Task: estimate the transition-state theory on rev-vdW-DF2//r²SCAN+rVV10 result for the reaction O-AlCl(OH)* + H2O → O-Al(OH)2* + HCl (co-reactant's ligand exchange; following O-H* + AlCl3 → O-AlCl2* + HCl and then O-AlCl2* + H2O → O-AlCl(OH)* + HCl; the grafted Al is bonded to one O and one OH of the surface) on α-cristobalite SiO2(101) at a hydroxyl coverage of 4.9 nm⁻² (one OH per silanol Si) (1.63 nm² surface cell) (remark: r2SCAN+rVV10 missed its lab check on barriers; a higher saddle may lie on the way; the products lie above the transition state).
Answer: log10 of the reaction rate per free site (s⁻¹) from the gas phase at 1 Torr and 200 °C 0.8, log10 of the reaction rate per free site (s⁻¹) from the gas phase at 1 Torr and 300 °C 0.9, log10 of the reaction rate per free site (s⁻¹) from the gas phase at 1 Torr and 400 °C 1.0, lg(k/s⁻¹) for passage over the barrier from the adsorbed state at 100 °C -0.2, lg(k/s⁻¹) for passage over the barrier from the adsorbed state at 200 °C 2.5 and lg(k/s⁻¹) for passage over the barrier from the adsorbed state at 300 °C 4.2

Q: What does transition-state theory on r²SCAN+rVV10 give for the reaction N2H4 → NHNH2* + H* (dissociative adsorption) on bare Ge(100) surface with buckled (asymmetric) dimers ordered p(2×2) (surface cell area 1.28 nm²) (remark: this method missed its lab check on barriers)?
A: The log10 of the reaction rate per free site in s⁻¹ from the gas at 1 Torr and 400 °C is 3.6, the common logarithm of the rate constant in s⁻¹ for the adsorbed reactant to cross the barrier at 100 °C is -1.7, the common logarithm of the rate constant in s⁻¹ for the adsorbed reactant to cross the barrier at 200 °C is 1.3, the common logarithm of the rate constant in s⁻¹ for the adsorbed reactant to cross the barrier at 300 °C is 3.2 and the common logarithm of the rate constant in s⁻¹ for the adsorbed reactant to cross the barrier at 400 °C is 4.5.

Task: estimate the transition-state theory on RPBE//r²SCAN+rVV10 result for the etch step (*Si)2SiI2 + HI(g) → (*Si)SiI3 + *SiH (HI breaking the Si-Si back bond; once the site has reacted with 1 HI) on (100) silicon with a 2×1 dimer reconstruction and every dimer atom singly H-terminated (1.18 nm² supercell) (remark: r2SCAN+rVV10 missed its lab check on barriers).
Answer: log10 of the reaction rate per free site in s⁻¹ from the gas phase at 1 Torr and 25 °C -26.1, log10 of the reaction rate per free site in s⁻¹ from the gas phase at 1 Torr and 250 °C -13.6 and log10 of the reaction rate per free site in s⁻¹ from the gas phase at 1 Torr and 600 °C -6.9